Simulation summary

TaN (P63/mmc) | r2SCAN+rVV10 (remark: doubtful: it includes the strain energy of another functional's geometry) | formation energy: -1.15 eV/atom [observed: TaN (phase not stated): formation enthalpy -58.2 kcal/mol (298 K)]
VCr2O6 (P-42_1m) | PBE (remark: doubtful: it includes the strain energy of another functional's geometry) | formation energy: -2.15 eV/atom
WReS2Te2 (P-6m2) | LDA | formation energy: -0.37 eV/atom
AlBN2 (P3m1) | PET-OMAD-S (machine-learned potential) | formation energy: -1.06 eV/atom